Crystal & System & Theory & Remark & Effective co-ordination number of potassium & Largest deviation of K from its ideal lattice site [Å] & Average Ti–ligand bond length [Å] & Minimum bond length around Ti [Å] & Effective co-ordination number of titanium & Largest deviation of Ti from its ideal lattice site [Å] \\
\hline
perovskite BaTiO3 with 4 K for Ba and 4 Ta for Ti in 8 formula units & one quasi-random cell, stress-free, space group Cc & r2SCAN+rVV10 & not checked against measurements & 11.9 & 0.08 & 1.942 & 1.797 & 4.9 & 0.22 \\